Computed values

r²SCAN run on FeIr4ZnGa2 (P4/mmm) finished: volume per atom = 14 Å3/atom
HSE run on Cs2SnGeCl2Br4 (Cm), m/n superlattice, m = 2, n = 2 (remark: doubtful: the result may owe much to the strain of another method's geometry) finished: theoretical band gap = 1.4 eV
MACE-MPA-0 (machine-learned potential) run on MgIr2Sn2 (Pmmn) finished: Hill-averaged shear modulus GH = 44.90 GPa, E_Hill = 120.4 GPa, VRH Poisson's ratio = 0.341, vL (polycrystal) = 4.066 km s⁻¹, speed of sound (shear waves, polycrystal) = 1.997 km s⁻¹, Debye temperature ΘD from the average sound velocity = 249.9 K
GGA-PBEsol run on PbAt2, two-dimensional crystal finished: ionization potential (IP) = 5.9 eV
LDA run on In2H2SeS (P-1), m/n superlattice, m = 2, n = 2 finished: directional harmonic mean hole mass ⟨1/mh*⟩⁻¹ = 1.945 m₀
r²SCAN run on Ir3PtNi2 (P3m1) finished: net magnetic moment μ = 0.4 μB/atom
HSE run on marcasite-type ruthenium dinitride finished: DOS near EF (about ±0.4 eV) = 0.247 states/eV per atom, Hill-averaged shear modulus GH = 192.6 GPa, E_Hill = 481.1 GPa, VRH Poisson's ratio = 0.249, vL (polycrystal) = 8.429 km s⁻¹, speed of sound (shear waves, polycrystal) = 4.872 km s⁻¹
GGA-PBEsol run on Ta4ReWMn2 (Pmm2) finished: volume per atom = 15 Å3/atom
GGA-PBEsol run on Ga2AlInPAs3 (Pm), m/n superlattice, m = 3, n = 3 finished: directional harmonic mean hole mass ⟨1/mh*⟩⁻¹ = 0.130 m₀
MS-PBEl run on Ba2ZrTiO6 (P4/mmm), m/n superlattice, m = 1, n = 1 finished: me* = 0.75 m₀
LDA run on TaTi (Pmmm), m/n superlattice, m = 1, n = 1 finished: DOS near EF (about ±0.4 eV) = 1.325 states/eV per atom
HSE06+D3 run on scandium(III) selenide, two-dimensional crystal finished: electron affinity χ = 4.6 eV
GGA-PBEsol run on RbGaS2 (Ama2) finished: directional harmonic mean hole mass ⟨1/mh*⟩⁻¹ = 1.514 m₀
GGA-PBEsol run on InAu3Sb (Pmmn) finished: volume per atom = 21 Å3/atom
RPA@PBEsol run on Fe2In (P-3m1) (remark: doubtful: it includes the strain energy of another functional's geometry) finished: formation enthalpy = 0.1 eV per atom
GGA-PBEsol run on Cs2MoBr6 (P-3m1) finished: volume per atom = 33 Å3/atom
LDA run on InSn (P-6m2), 1 + 1 superlattice finished: volume per atom = 25 Å3/atom
GGA-PBEsol run on ordered Cd0.5Hg0.5S (R-3m) finished: volume per atom = 20 Å3/atom
r²SCAN run on NaLiTa2O6 (R3), m/n superlattice, m = 1, n = 1 finished: me* = 0.96 m₀
WC run on ordered Ba0.5Sr0.5S3 (C2), m/n superlattice, m = 1, n = 1 finished: theoretical band gap = 1.1 eV
rMS-RPBEl run on TaSeS (Cm) finished: theoretical band gap = 0.0 eV; vs observed: TaSeS (phase not stated): band gap 0 eV (a metal, no gap)
GGA-PBEsol run on ordered BaMg0.75Cd0.25 (Im-3m) finished: formation enthalpy = -0.1 eV per atom
PET-OMat-S (machine-learned potential) run on MoWIrCo (P4/mmm), m/n superlattice, m = 2, n = 2 finished: volume per atom = 14 Å3/atom
N12 run on Sr6SnSiO2 (P4/mmm), m/n superlattice, m = 1, n = 1 finished: formation enthalpy = -1.3 eV per atom
vdW-DF-cx run on BaPdAgBiSb (Pma2), m/n superlattice, m = 2, n = 2 finished: DOS near EF (about ±0.4 eV) = 0.407 states/eV per atom
PBEsol+DMFT run on MnFeCo2Ge2 (Pmc21), m/n superlattice, m = 1, n = 1 finished: highest long-lived on-site d-electron moment in the paramagnetic (PM) phase = 3.246 Bohr magnetons, largest unscreened (instantaneous) d-shell local moment = 3.459 Bohr magnetons
HSE run on ZrTiNb4Cd2 (Pmmm), 2 + 2 superlattice finished: DOS near EF (about ±0.4 eV) = 0.860 states/eV per atom
MS1 run on FeB-type titanium monoboride finished: DOS near EF (about ±0.4 eV) = 0.495 states/eV per atom
PBEsol+DMFT run on TaNiPt (Amm2), m/n superlattice, m = 1, n = 1 finished: theoretical band gap = 0.0 eV
optB88-vdW run on ZrCoGe (Pnma) (remark: doubtful: it includes the strain energy of another functional's geometry) finished: formation enthalpy = -0.7 eV per atom
r²SCAN run on BeCd2SSe2 (Imm2) finished: me* = 0.16 m₀
MACE-MPA-0 (machine-learned potential) run on V2InC (P63/mmc) finished: formation enthalpy = -0.4 eV per atom